First-principles data

HSE06 (partly with r²SCAN force constants) + T-matrix and Boltzmann transport predicts that zinc-site erbium (Er(Zn)) in IGZO (R3m) (ordered model, charge +1, no free-carrier scattering, averaged over directions) (remark: the same calculation in r2SCAN missed its lab check on dopants that give free carriers; the defect's scattering is probably a little low; the real, disordered material conducts heat much less well) has a κ_lat(300 K) at a defect concentration of 1×10¹⁷ cm⁻³ of 25.4 W m-1 K-1, a lattice thermal conductivity κ_L (300 K, 1e18 defects/cm³) of 25.2 W m-1 K-1, a lattice heat conductivity for 1 × 10¹⁹ defects per cubic centimeter at 300 K of 24.0 W m-1 K-1, a lattice contribution to the thermal conductivity at 300 K with 1 × 10²⁰ defects per cm³ of 18.8 W m-1 K-1 and a 300 K lattice thermal conductivity at a defect density of 1E21 cm-3 of 10.5 W m-1 K-1.
r²SCAN+rVV10 gives a C atom (bonded to 2 H, C and S) of intact adsorbed HexSH on hydroxylated m-HfO2(-111) slab with 2.3 singly coordinated and 2.3 bridge-bonded OH groups per nm² of surface (coverage 0.76 per nm²) a length of the C–H bond of 1.09 Å, a C–C bond length of 1.52 Å, a length of the C–S bond of 1.83 Å and a height along the surface normal, measured from the adsorbate-free slab's topmost heavy atom of 1.8 Å.
rev-vdW-DF2 predicts that N in place of one Rh atom 4.5 Å below the stepped Rh(211) surface (N relaxes off the site) (remark: this method missed its lab check on pure metals) has a ΔE_sub (N from NH3(g) − 3/2 H2(g), Rh to Rh(s)) of 3.54 eV.
r²SCAN on r²SCAN+rVV10 geometries gives one Cl2 molecule in densified glassy SiO2 (at one cell's lowest site, centred 2.48 Å from the nearest atom of the undisturbed glass, closest contact Cl to O 2.61 Å) (remark: not checked against measurements; the glass is a bond-switching model; for the intact gas, which may also react with the glass) an incorporation energy relative to the isolated gas species (negative if bound) of 0.84 eV.
optB88-vdW//rev-vdW-DF2 predicts that O* on Ru(0001) at an acac* precoverage of 1.9 nm⁻² (1.59 nm² cell, acac: acetylacetonate) (remark: the same calculation in rev-vdW-DF2 missed its lab check on clean surfaces) has an E_f (vs. H2O(g), H2(g)) of -0.49 eV.
PBE0-D3(BJ)//ωB97X-D3(BJ) gives the gas-phase dissociation Al(tBu)2 → Al(tBu) + tBu (remark: not checked against measurements) a bond dissociation energy (BDE) at 0 K of 1.34 eV.
harmonic transition-state theory on optB88-vdW//rev-vdW-DF2 predicts that Ta(NH3)F(ads) → Ta(NH3)(ads) + F(ads) on ε-TaN(10-11) (N termination) (remark: the same calculation in rev-vdW-DF2 missed its lab check on barriers) has a log10 of the forward rate constant in s⁻¹ at 200 °C of 1.8, a log10 of the forward rate constant in s⁻¹ at 300 °C of 3.7, a log10 of the forward rate constant in s⁻¹ at 400 °C of 5.0 and a log10 of the reverse rate constant in s⁻¹ at 300 °C, per site at unit coverages of 5.4.
r²SCAN molecular dynamics gives the recoil ejection of Si(OH) from the surface of β-phase Si3N4(0001) functionalized with 6.0 OH nm⁻² and 6.0 NH nm⁻² (kick along the outward normal to the group Si(OH) as a whole, which has 3 Si-N bonds to the surface and whose Si lies 1.31 Å below the highest atom, 1.50 nm² cell at 0 K, one trajectory after a recoil of 22.09 eV) a largest displacement of any substrate atom when the Si(OH) fragment breaks free of the surface of 1.26 Å.
DD-r²SCAN predicts that a silicon-site vacancy (V(Si)) in hafnium(IV) silicate (I41/amd) (net spin 3 μB at charge +1 and 2 μB at charge 0) (remark: the same atoms are lower as another defect; the spin is unsure) has a ΔQ (+1/0) of 3.55 amu^½ Å and a largest single-atom relaxation between charge states +1 and 0 of 0.18 Å.
rev-vdW-DF2 predicts that MoOCl4 on NH/Mo(110) at a precoverage of 5.3 NH/nm² (1.12 nm² cell) (remark: this method missed its lab check on clean surfaces; the layer rearranges into a higher form than its reference, and a lower one may exist; a pose with a barely broken bond is lower; an adsorbed state may be short-lived; it may split as it lands) has an adsorption energy, with more negative values meaning stronger binding of -5.74 eV and a weakening of adsorption relative to the clean surface (positive if weaker) of 0.34 eV.
r²SCAN with HSE06 band edges predicts that Si on Ti's site in rutile TiO2 (P42/mnm) (remark: a charge may not be stable) has a maximum stable charge state of 2 e.
optB88-vdW//r²SCAN+rVV10 predicts that bis(ethylcyclopentadienyl)ruthenium adsorbed on a full inhibitor layer of ethanol (bound by EtOH + OH* → C2H5O* + H2O; 5.4 per nm²), less one molecule per cell, on amorphous Al2O3 with 7.2 OH per nm² (1.11 nm² cell) (remark: not checked against measurements; one patch of a glass that a learned potential made; the slab has a lower form) has an adsorption energy for molecular (undissociated) adsorption, negative if favorable of -1.14 eV.
rev-vdW-DF2//r²SCAN+rVV10 gives the reaction 1/2 F2(g) → F(surface) on initially unpassivated AlN(10-10) with fluorine adsorbed to an areal density of 4.3 atoms/nm² (0.93 nm² cell) (remark: not checked against measurements; a rebuilt layer, which a real surface needn't reach) an average ΔE of reaction over the coverage range from zero to the present coverage of -4.03 eV and an incremental reaction energy, averaged from 2.2 per nm² up to this coverage of -4.36 eV.
scalar-relativistic r²SCAN predicts that a single gas-phase pair of neutral Ba and W atoms (lowest electronic state found) has an energy of the second-lowest electron configuration found relative to the lowest at r = 0.4 Å of 0.26 eV, an energy of the second-lowest electron configuration found relative to the lowest at r = 0.6 Å of 0.93 eV, an energy of the second-lowest electron configuration found relative to the lowest at r = 0.7 Å of 0.04 eV, an energy of the second-lowest electron configuration found relative to the lowest at r = 1.2 Å of 0.34 eV, an energy of the second-lowest electron configuration found relative to the lowest at r = 1.3 Å of 0.69 eV and an energy of the second-lowest electron configuration found relative to the lowest at r = 1.4 Å of 0.02 eV.
r2SCAN gives B2 ScAg (Pm-3m) a lattice constant a of 3.416 Å. In the lab, it shows a = 3.412 Å (CsCl type, 298 K).
LDA gives wurtzite-structure AlN containing 8.33 at.% magnesium and 8.33 at.% titanium relative to total cations ((0001) film at 0% biaxial strain, one quasi-random Al40Mg4Ti4N48 cell) (remark: the same calculation in r2SCAN+rVV10 missed its lab check) a square of the thickness-mode electromechanical coupling factor k_t of 11.9 %.
r²SCAN-D4//PBE0-D3(BJ) gives the gas-phase reaction WBr4 + H2 → WHBr3 + HBr (remark: not checked against measurements) an enthalpy of reaction at 298 K of 117.1 kJ mol⁻¹.
optB86b-vdW gives a two-layer heterojunction with MoS2 above and polar α-In2Se3 below (√7×√7 on 2×2 cells, rotated by 19°, the polar layer strained to fit, the polar layer's dipole towards MoS2, which lies on its fourfold side) (remark: not checked against measurements) a layer-layer binding energy of 17.58 meV/Å², a distance from the top atomic plane of the lower layer to the bottom atomic plane of the upper layer of 3.300 Å and a ΔV (vacuum above minus vacuum below) of 1.067 V.
r²SCAN+rVV10 predicts that a free-standing (111) slab of nonpolar orthorhombic (Pbcn) Hf0.5Zr0.5O2 with 5 cation layers (indexed on a 4.9 × 5.7 × 5.2 Å cell, Hf and Zr in alternate planes, at +3% biaxial strain, bare) (remark: not checked against measurements; it may have no barrier to the lower form; only metastable) has an average cation Bader charge in cation layer 1 (counted from the positive polar surface) of 2.62 e, an average cation Bader charge in cation layer 2 (counted from the positive polar surface) of 2.68 e, an average cation Bader charge in cation layer 3 (counted from the positive polar surface) of 2.68 e, an average cation Bader charge in cation layer 4 (counted from the positive polar surface) of 2.68 e and an average cation Bader charge in cation layer 5 (counted from the positive polar surface) of 2.62 e.
r²SCAN+rVV10 predicts that SF6 adsorbed on bare β-Ga2O3(010) (coverage 0.73 per nm², intact) (remark: not checked against measurements; the surface is metastable, as it has a lower form) has an E_ad (negative values indicate attraction to the surface) of -0.47 eV.
harmonic transition-state theory on rev-vdW-DF2 gives the elementary step SiCl3OC(CH3)(CHC(CH3)(O))* → SiCl2OC(CH3)(CHC(CH3)(O))* + Cl* over the Si-terminated NiSi2(111) slab (remark: this method missed its lab check on barriers) a log10 of the reverse rate constant in s⁻¹ at 300 °C, per site at unit coverages of -4.0 and a log10 of the reactive sticking coefficient at 300 °C of -0.6.
detailed balance with unit sticking on optB88-vdW//rev-vdW-DF2 gives Ir(C2H4)2(acac) on Ir(111) (acac: acetylacetonate) (remark: the same calculation in rev-vdW-DF2 missed its lab check on binding energies) a log10 k_des (s⁻¹) at 200 °C of -6.0, a log10 k_des (s⁻¹) at 300 °C of -1.5 and a log10 k_des (s⁻¹) at 400 °C of 1.7.
harmonic transition-state theory on r²SCAN+rVV10//rev-vdW-DF2 predicts that the reaction Ti(N(CH3)2)* → Ti* + N(CH3)2* on Si-terminated TiSi(210) (axes b < c < a) (remark: the same calculation in rev-vdW-DF2 missed its lab check on barriers) has a log10 of the forward rate constant in s⁻¹ at 200 °C of 0.5, a log10 of the forward rate constant in s⁻¹ at 300 °C of 2.7, a log10 of the forward rate constant in s⁻¹ at 400 °C of 4.3 and a log10 of the reverse rate constant in s⁻¹ at 300 °C, per site at unit coverages of 11.1.
ωB97M-V/SMD//B3LYP-D4 predicts that Si–Si scission by aqueous N(CH3)4⁺/OH⁻ in Si(SiH3)2(OH)-SiH3 (Si cluster model) (3 further explicit waters, etchant at 1 mol/L, its parts already together, associative path) (remark: this method missed its lab check) has an electronic energy of the entrance-channel complex relative to the separated-reactant asymptote of -90.7 kJ mol⁻¹, a TS1 electronic energy relative to the free reactants (Si-O bond forms) of -45.8 kJ mol⁻¹, a ΔE_el (separated reactants → INT1 adduct) of -71.9 kJ mol⁻¹, a ΔE_el(TS2, Si–Si cleavage) vs. separated reactants of -51.3 kJ mol⁻¹, an electronic energy ΔE of intermediate 2 (after bond scission, with a new group bound to the centre) referenced to the free reactants of -68.2 kJ mol⁻¹ and an electronic energy of TS3 (H transfer) relative to the separated reactants of -59.8 kJ mol⁻¹.
r2SCAN predicts that In migration by the vacancy mechanism in C (Fd-3m) (path: the lowest for long-range travel, on C's site, paired with a vacancy of C, charge +1) (remark: this method missed its lab check) has a lowest eigenvalue of the saddle-point elastic dipole tensor relative to the orientation-averaged ground state (positive for lattice expansion) of -17.5 eV, a second-largest eigenvalue of the migration dipole tensor P_sad − ⟨P_gs⟩, ground state averaged over its orientations, positive sign for dilation of 19.2 eV and a highest principal value of the activation elastic dipole tensor (saddle point minus orientation-averaged ground state, positive for expansion) of 61.0 eV.
CCSD(T)//ωB97X-D3(BJ) predicts that gas-phase MoF3Cl fragmenting into MoF2Cl and atomic fluorine (remark: not checked against measurements) has a bond dissociation energy (BDE) at 0 K of 4.51 eV.
PBEsol + transition-state theory with r²SCAN vibrations predicts that paired Al and La vacancies in Al2La (Fd-3m) (remark: the same calculation in r2SCAN missed its lab check on diffusion in compounds) has a base-10 logarithm of the defect diffusivity in cm²/s at 300 °C of -9.6.
r²SCAN+rVV10 predicts that the reaction In-O + HF → In-F + H-O of one molecule with one In-O bond in amorphous In2O3 network (at one 2.05 Å bond picked for a low product, with the attacked In bonded to 5 O, and the leaving O to 3 In at angles of 100° and 141° to the bond) (remark: this method missed its lab check on reaction energies; a learned potential made the glass; other bonds change too; the search is unsure in glasses with a metal; the molecule falls apart with no barrier; the attacked bond doesn't fully break) has a Gibbs free energy of reaction at 25 °C with each gas at 1 bar of -0.94 eV, a Gibbs free energy of reaction at 400 °C with each gas at 1 bar of -0.33 eV and a Gibbs free energy of reaction at 900 °C with each gas at 1 bar of 0.45 eV.
PBE0-D3(BJ)//ωB97X-D3(BJ) predicts that the gas-phase dissociative electron attachment e⁻ + Zr(vinyl)(OMe)3 → Zr(vinyl)(OMe)2 + OCH3⁻ (remark: not checked against measurements) has a thermochemical threshold E_th(0 K) of 3.35 eV.
ωB97M-V//ωB97X-D3(BJ) predicts that the gas-phase dissociation SiMe2(iPr)⁺ → SiMe(iPr)⁺ + CH3 (remark: not checked against measurements) has a ΔE_diss(0 K) of 4.17 eV.
HISS gives fluorine interstitial (F_i) in a-In-Ga-Zn-O with In:Ga:Zn = 4:1:1 (at a site where it rests at charge -1 as a fluoride ion, with F bonded to Zn at 2.00 Å, Ga at 2.04 Å, Fermi level at the conduction band minimum, against ½F2) (remark: a learned potential made the glass; not checked against measurements; one site in one model) a defect formation energy, q = -1 of -3.26 eV.
ωB97M-V/SMD//B3LYP-D4 gives the second transition state in the aqueous cleavage of the Si-O bond of Si(OH)2-O in the ring Si(OH)2O(Si(OH)2O) (a cluster model of strained SiO2) by acid hydrolysis with H3O⁺ (3 further explicit waters, etchant at 1 mol/L, associative path; at this point: Si-O breaks and 2 H transfers) (remark: the vibrations don't confirm a saddle) a Si-O WBO (bond to leaving group) of 0.47, an IAO atomic charge at the Si centre of 1.89 e and a q_IAO(leaving O) of -0.98 e.